First-principles data

| Formula | Space group | measured | Functional | Modulus of rigidity (G) [GPa] | E [GPa] | Poisson's ratio (μ) | ρ$_{calc}$ [g/cc] | B [GPa] | Elastic anisotropy (universal index) |
|---|---|---|---|---|---|---|---|---|---|
| Dy3InC (dysprosium indium carbide) | Pm-3m | - | DFT (r2SCAN) | 70.3 | 165 | 0.17 | 8.65 | 84.7 | 0.03 |
| Fe$_4$HfNi$_{15}$ | P4/mmm | - | DFT (r2SCAN) | 103 | 265 | 0.29 | 9.49 | 208 | 0.68 |
| sodium pyrosulfate (Na$_2$S$_2$O$_7$) | P-1 | density 2.658 g/cm³ | DFT (r2SCAN) | 17.6 | 44.6 | 0.27 | 2.64 | 31.1 | 1.5 |
| AsFS$_5$ | P1 | - | r2SCAN+rVV10 | 9.2 | 24.0 | 0.30 | 2.65 | 15.4 | 6.1 |